Simulation summary

* gas-phase reaction Rh(allyl)(C2H4)2 + H2 → RhH(C2H4)2 + propene: transition-state theory on CCSD(T)//PBE0-D3(BJ) (remark: not checked against measurements; the saddle lies below the separated products; oxidative addition wasn't searched) log10 of the pseudo-first-order rate coefficient (s⁻¹) at 200 °C under 100 Pa of the co-reactant -1.1, log10 of the pseudo-first-order rate coefficient (s⁻¹) at 300 °C under 100 Pa of the co-reactant -0.3, log10 of the pseudo-first-order rate coefficient (s⁻¹) at 400 °C under 100 Pa of the co-reactant 0.3
* gas-phase reaction TiCp(NMe2)3 + H2 → TiCpH(NMe2)2 + HNMe2: transition-state theory on ωB97M-V//PBE0-D3(BJ) (remark: not checked against measurements) log10 of the pseudo-first-order rate coefficient (s⁻¹) at 200 °C under 100 Pa of the co-reactant -11.0, log10 of the pseudo-first-order rate coefficient (s⁻¹) at 300 °C under 100 Pa of the co-reactant -8.5, log10 of the pseudo-first-order rate coefficient (s⁻¹) at 400 °C under 100 Pa of the co-reactant -6.8
* gas-phase reaction IrBr3 + NH3 → IrBr2(NH2) + HBr: transition-state theory on r2SCAN-D4//PBE0-D3(BJ) (remark: not checked against measurements; the saddle lies below the separated products; a ground state's spin is unsure; the products need a change of spin; the barrier from the reactants' complex may be much higher) log10 of the pseudo-first-order rate coefficient (s⁻¹) at 200 °C under 100 Pa of the co-reactant -0.3, log10 of the pseudo-first-order rate coefficient (s⁻¹) at 300 °C under 100 Pa of the co-reactant 0.3, log10 of the pseudo-first-order rate coefficient (s⁻¹) at 400 °C under 100 Pa of the co-reactant 0.7
* gas-phase reaction PF3 + NH3 → PF2(NH2) + HF: transition-state theory on ωB97M-V//PBE0-D3(BJ) (remark: not checked against measurements; the barrier from the reactants' complex may be much higher) log10 of the pseudo-first-order rate coefficient (s⁻¹) at 200 °C under 100 Pa of the co-reactant -9.6, log10 of the pseudo-first-order rate coefficient (s⁻¹) at 300 °C under 100 Pa of the co-reactant -7.4, log10 of the pseudo-first-order rate coefficient (s⁻¹) at 400 °C under 100 Pa of the co-reactant -5.9
* gas-phase reaction B(NEt2)3 + NH3 → B(NH2)(NEt2)2 + HNEt2: transition-state theory on r2SCAN-D4//PBE0-D3(BJ) (remark: not checked against measurements; the barrier from the reactants' complex may be much higher) log10 of the pseudo-first-order rate coefficient (s⁻¹) at 200 °C under 100 Pa of the co-reactant -10.6, log10 of the pseudo-first-order rate coefficient (s⁻¹) at 300 °C under 100 Pa of the co-reactant -8.3, log10 of the pseudo-first-order rate coefficient (s⁻¹) at 400 °C under 100 Pa of the co-reactant -6.6
* gas-phase reaction Rh(dmap)3 + H2 → RhH(dmap)2 + Hdmap, dmap: 1-dimethylamino-2-propoxo: transition-state theory on PBE0-D3(BJ) (remark: not checked against measurements; oxidative addition wasn't searched) log10 of the pseudo-first-order rate coefficient (s⁻¹) at 200 °C under 100 Pa of the co-reactant -1.8, log10 of the pseudo-first-order rate coefficient (s⁻¹) at 300 °C under 100 Pa of the co-reactant -0.7, log10 of the pseudo-first-order rate coefficient (s⁻¹) at 400 °C under 100 Pa of the co-reactant 0.0
* the gas-phase reaction SrCp2 + H2O → SrCp(OH) + CpH: transition-state theory on CCSD(T)//PBE0-D3(BJ) (remark: not checked against measurements; the saddle lies below the separated products; the barrier from the reactants' complex may be much higher) log10 of the pseudo-first-order rate coefficient (s⁻¹) at 200 °C under 100 Pa of the co-reactant 0.1, log10 of the pseudo-first-order rate coefficient (s⁻¹) at 300 °C under 100 Pa of the co-reactant 0.9, log10 of the pseudo-first-order rate coefficient (s⁻¹) at 400 °C under 100 Pa of the co-reactant 1.2
* the gas-phase reaction V(NEtMe)4 + NH3 → V(NH2)(NEtMe)3 + HNEtMe: transition-state theory on ωB97M(2)//PBE0-D3(BJ) (remark: not checked against measurements; the barrier from the reactants' complex may be much higher) log10 of the pseudo-first-order rate coefficient (s⁻¹) at 200 °C under 100 Pa of the co-reactant -6.2, log10 of the pseudo-first-order rate coefficient (s⁻¹) at 300 °C under 100 Pa of the co-reactant -4.9, log10 of the pseudo-first-order rate coefficient (s⁻¹) at 400 °C under 100 Pa of the co-reactant -3.9
* gas-phase reaction CrCp2 + HF → CrCpF + CpH: transition-state theory on r2SCAN-D4//PBE0-D3(BJ) (remark: not checked against measurements; the saddle lies below the separated products; a ground state's spin is unsure; the products need a change of spin; the barrier from the reactants' complex may be much higher) log10 of the pseudo-first-order rate coefficient (s⁻¹) at 200 °C under 100 Pa of the co-reactant -5.1, log10 of the pseudo-first-order rate coefficient (s⁻¹) at 300 °C under 100 Pa of the co-reactant -3.7, log10 of the pseudo-first-order rate coefficient (s⁻¹) at 400 °C under 100 Pa of the co-reactant -2.6
* gas-phase reaction Hf(NMe2)4 + H2O → Hf(NMe2)3(OH) + HNMe2: transition-state theory on r2SCAN-D4//PBE0-D3(BJ) (remark: not checked against measurements; the reactants first form a complex; the barrier from the reactants' complex may be much higher) log10 of the pseudo-first-order rate coefficient (s⁻¹) at 200 °C under 100 Pa of the co-reactant 5.1, log10 of the pseudo-first-order rate coefficient (s⁻¹) at 300 °C under 100 Pa of the co-reactant 4.6, log10 of the pseudo-first-order rate coefficient (s⁻¹) at 400 °C under 100 Pa of the co-reactant 4.2
* the gas-phase reaction BMe3 + H2S → BMe2(SH) + CH4: transition-state theory on ωB97M(2)//PBE0-D3(BJ) (remark: not checked against measurements; the barrier from the reactants' complex may be much higher) log10 of the pseudo-first-order rate coefficient (s⁻¹) at 200 °C under 100 Pa of the co-reactant -9.0, log10 of the pseudo-first-order rate coefficient (s⁻¹) at 300 °C under 100 Pa of the co-reactant -7.0, log10 of the pseudo-first-order rate coefficient (s⁻¹) at 400 °C under 100 Pa of the co-reactant -5.6
* gas-phase reaction SiMe2(OMe)2 + H2O → SiMe(OH)(OMe)2 + CH4: transition-state theory on ωB97M-V//PBE0-D3(BJ) (remark: not checked against measurements; the barrier from the reactants' complex may be much higher) log10 of the pseudo-first-order rate coefficient (s⁻¹) at 200 °C under 100 Pa of the co-reactant -17.7, log10 of the pseudo-first-order rate coefficient (s⁻¹) at 300 °C under 100 Pa of the co-reactant -14.3, log10 of the pseudo-first-order rate coefficient (s⁻¹) at 400 °C under 100 Pa of the co-reactant -11.9
* gas-phase reaction WBr6 + H2O → WBr5(OH) + HBr: transition-state theory on r2SCAN-D4//PBE0-D3(BJ) (remark: not checked against measurements; the barrier from the reactants' complex may be much higher) log10 of the pseudo-first-order rate coefficient (s⁻¹) at 200 °C under 100 Pa of the co-reactant -4.6, log10 of the pseudo-first-order rate coefficient (s⁻¹) at 300 °C under 100 Pa of the co-reactant -3.2, log10 of the pseudo-first-order rate coefficient (s⁻¹) at 400 °C under 100 Pa of the co-reactant -2.3
* gas-phase reaction BiH3 + NH3 → BiH2(NH2) + H2: transition-state theory on ωB97M(2)//PBE0-D3(BJ) (remark: not checked against measurements; the barrier from the reactants' complex may be much higher) log10 of the pseudo-first-order rate coefficient (s⁻¹) at 200 °C under 100 Pa of the co-reactant -16.6, log10 of the pseudo-first-order rate coefficient (s⁻¹) at 300 °C under 100 Pa of the co-reactant -13.0, log10 of the pseudo-first-order rate coefficient (s⁻¹) at 400 °C under 100 Pa of the co-reactant -10.5
* the gas-phase reaction Hf(MeCp)2Me(OMe) + HF → Hf(MeCp)MeF(OMe) + MeCpH: transition-state theory on PBE0-D3(BJ) (remark: not checked against measurements; the barrier from the reactants' complex may be much higher) log10 of the pseudo-first-order rate coefficient (s⁻¹) at 200 °C under 100 Pa of the co-reactant -2.0, log10 of the pseudo-first-order rate coefficient (s⁻¹) at 300 °C under 100 Pa of the co-reactant -1.2, log10 of the pseudo-first-order rate coefficient (s⁻¹) at 400 °C under 100 Pa of the co-reactant -0.7
* the gas-phase reaction Mg(dmap)2 + H2O → Mg(OH)(dmap) + Hdmap, dmap: 1-dimethylamino-2-propoxo: transition-state theory on ωB97M(2)//PBE0-D3(BJ) (remark: not checked against measurements; the saddle lies below the separated products; the reactants first form a complex; the barrier from the reactants' complex may be much higher) log10 of the pseudo-first-order rate coefficient (s⁻¹) at 200 °C under 100 Pa of the co-reactant 2.3, log10 of the pseudo-first-order rate coefficient (s⁻¹) at 300 °C under 100 Pa of the co-reactant 3.7, log10 of the pseudo-first-order rate coefficient (s⁻¹) at 400 °C under 100 Pa of the co-reactant 4.7
* gas-phase reaction Rh(C5Me5)(chd) + H2 → RhH(chd) + C5Me5H, chd: 1,3-cyclohexadiene: transition-state theory on CCSD(T)//PBE0-D3(BJ) (remark: not checked against measurements; the saddle lies below the separated products; oxidative addition wasn't searched) log10 of the pseudo-first-order rate coefficient (s⁻¹) at 200 °C under 100 Pa of the co-reactant -18.4, log10 of the pseudo-first-order rate coefficient (s⁻¹) at 300 °C under 100 Pa of the co-reactant -13.6, log10 of the pseudo-first-order rate coefficient (s⁻¹) at 400 °C under 100 Pa of the co-reactant -11.1
* gas-phase reaction Sn(dmamp)2 + NH3 → Sn(NH2)(dmamp) + Hdmamp, dmamp: 1-dimethylamino-2-methyl-2-propoxo: transition-state theory on ωB97M-V//PBE0-D3(BJ) (remark: not checked against measurements; the saddle lies below the separated products; the barrier from the reactants' complex may be much higher) log10 of the pseudo-first-order rate coefficient (s⁻¹) at 200 °C under 100 Pa of the co-reactant -4.3, log10 of the pseudo-first-order rate coefficient (s⁻¹) at 300 °C under 100 Pa of the co-reactant -3.2, log10 of the pseudo-first-order rate coefficient (s⁻¹) at 400 °C under 100 Pa of the co-reactant -2.3
* gas-phase reaction GaEt3 + H2O → GaEt2(OH) + C2H6: transition-state theory on PBE0-D3(BJ) (remark: not checked against measurements; the barrier from the reactants' complex may be much higher) log10 of the pseudo-first-order rate coefficient (s⁻¹) at 200 °C under 100 Pa of the co-reactant -1.8, log10 of the pseudo-first-order rate coefficient (s⁻¹) at 300 °C under 100 Pa of the co-reactant -1.1, log10 of the pseudo-first-order rate coefficient (s⁻¹) at 400 °C under 100 Pa of the co-reactant -0.5
* gas-phase reaction SiH3Me + NH3 → SiH3(NH2) + CH4: transition-state theory on PBE0-D3(BJ) (remark: not checked against measurements; the barrier from the reactants' complex may be much higher) log10 of the pseudo-first-order rate coefficient (s⁻¹) at 200 °C under 100 Pa of the co-reactant -18.3, log10 of the pseudo-first-order rate coefficient (s⁻¹) at 300 °C under 100 Pa of the co-reactant -14.6, log10 of the pseudo-first-order rate coefficient (s⁻¹) at 400 °C under 100 Pa of the co-reactant -11.9
* gas-phase reaction Rh(Me-amd)3 + NH3 → Rh(NH2)(Me-amd)2 + HMe-amd, Me-amd: N,N'-dimethylacetamidinato: transition-state theory on PBE0-D3(BJ) (remark: not checked against measurements; the saddle lies below the separated products; the reactants first form a complex; the barrier from the reactants' complex may be much higher) log10 of the pseudo-first-order rate coefficient (s⁻¹) at 200 °C under 100 Pa of the co-reactant -4.5, log10 of the pseudo-first-order rate coefficient (s⁻¹) at 300 °C under 100 Pa of the co-reactant -2.1, log10 of the pseudo-first-order rate coefficient (s⁻¹) at 400 °C under 100 Pa of the co-reactant -0.4
* gas-phase reaction TiCp(OMe)3 + HF → TiCpF(OMe)2 + MeOH: transition-state theory on PBE0-D3(BJ) (remark: not checked against measurements; the reactants first form a complex; the barrier from the reactants' complex may be much higher) log10 of the pseudo-first-order rate coefficient (s⁻¹) at 200 °C under 100 Pa of the co-reactant 3.0, log10 of the pseudo-first-order rate coefficient (s⁻¹) at 300 °C under 100 Pa of the co-reactant 2.8, log10 of the pseudo-first-order rate coefficient (s⁻¹) at 400 °C under 100 Pa of the co-reactant 2.7
* gas-phase reaction SeBr2 + H2O → SeBr(OH) + HBr: transition-state theory on PBE0-D3(BJ) (remark: not checked against measurements; the barrier from the reactants' complex may be much higher) log10 of the pseudo-first-order rate coefficient (s⁻¹) at 200 °C under 100 Pa of the co-reactant -7.1, log10 of the pseudo-first-order rate coefficient (s⁻¹) at 300 °C under 100 Pa of the co-reactant -5.4, log10 of the pseudo-first-order rate coefficient (s⁻¹) at 400 °C under 100 Pa of the co-reactant -4.2
* gas-phase reaction AsI3 + NH3 → AsI2(NH2) + HI: transition-state theory on r2SCAN-D4//PBE0-D3(BJ) (remark: not checked against measurements; the saddle lies below the separated products; the barrier from the reactants' complex may be much higher) log10 of the pseudo-first-order rate coefficient (s⁻¹) at 200 °C under 100 Pa of the co-reactant -2.4, log10 of the pseudo-first-order rate coefficient (s⁻¹) at 300 °C under 100 Pa of the co-reactant -1.4, log10 of the pseudo-first-order rate coefficient (s⁻¹) at 400 °C under 100 Pa of the co-reactant -0.7